TlLaTeSe (space group P3m1) was studied in r²SCAN+rVV10, where its density equals 6.55 g/cm³, its energy above competing phases equals 70 meV/atom and its cohesive energy equals 4.39 eV/atom. ScCoSb (space group Pnma) was studied in r²SCAN, where its density equals 6.93 g/cm³, its energy above competing phases equals 98 meV/atom, its cohesive energy equals 4.42 eV/atom and its states at Fermi level equals 0.15 per eV per atom. BaPd₂Si (space group Pnma, #62) was studied in r²SCAN, where its density equals 7.52 g/cm³, its energy above competing phases equals 108 meV/atom, its cohesive energy equals 4.37 eV/atom and its states at Fermi level equals 0.46 per eV per atom. PaIrZn (space group Pnma, #62) was studied in GGA-PBEsol, where its density equals 14.70 g/cm³ and its states at Fermi level equals 0.89 per eV per atom. GaVO₄ (space group Cmcm, #63) was studied in r²SCAN+rVV10, where its density equals 4.52 g/cm³ and its cohesive energy equals 5.60 eV/atom. SrAl₂S₄ (space group Cccm, #66) was studied in r²SCAN, where its density equals 2.70 g/cm³, its energy above competing phases equals 9 meV/atom and its cohesive energy equals 4.66 eV/atom. Li₃SbSe₄ (space group P4̄3m, #215) was studied in r²SCAN+rVV10, where its density equals 3.12 g/cm³, its energy above competing phases equals 97 meV/atom and its cohesive energy equals 3.10 eV/atom. CsBaRu₄P₄ (space group P4/mmm, #123) was studied in GGA-PBE, where its density equals 6.12 g/cm³, its energy above competing phases equals -9 meV/atom, its cohesive energy equals 5.16 eV/atom and its states at Fermi level equals 0.36 per eV per atom. BiSb3Se6 (space group Pmc21) was studied in r²SCAN+rVV10, where its density equals 6.24 g/cm³, its energy above competing phases equals 5 meV/atom and its cohesive energy equals 3.04 eV/atom. Within r²SCAN, KB₄O₆Br (space group P3, #143) is found to have a density of 1.85 g/cm³, an energy above competing phases of 60 meV/atom and a cohesive energy of 6.06 eV/atom. Within r²SCAN+rVV10, LaEuSb (space group I4/mmm) is found to have a density of 7.08 g/cm³, an energy above competing phases of 10 meV/atom, a cohesive energy of 4.23 eV/atom and a states at Fermi level of 0.65 per eV per atom. Cs₂Cu₉Te₂Se₅ (space group I4mm, #107) was studied in GGA-PBE, where its density equals 6.25 g/cm³, its energy above competing phases equals 13 meV/atom, its cohesive energy equals 3.16 eV/atom and its states at Fermi level equals 0.39 per eV per atom. AgBiTe₂ (space group R3̄m, #166) was studied in r²SCAN+rVV10, where its density equals 8.18 g/cm³, its energy above competing phases equals 13 meV/atom and its cohesive energy equals 2.87 eV/atom. In experiments on AgBiTe2 (phase not stated), the density is 8.14 g/cm³ (X-ray density). Within r²SCAN, PbBi₂Zn₂Ge₄O₁₄ (space group C2, #5) is found to have a density of 6.74 g/cm³ and a cohesive energy of 4.48 eV/atom. Within r²SCAN+rVV10, Sr₂ThC₆ (space group P1̄, #2) is found to have a density of 4.91 g/cm³, an energy above competing phases of 46 meV/atom, a cohesive energy of 6.46 eV/atom and a states at Fermi level of 0.23 per eV per atom. Li3Pt2 (space group R-3m) was studied in GGA-PBE, where its density equals 9.32 g/cm³, its energy above competing phases equals 110 meV/atom, its cohesive energy equals 3.64 eV/atom and its states at Fermi level equals 0.69 per eV per atom.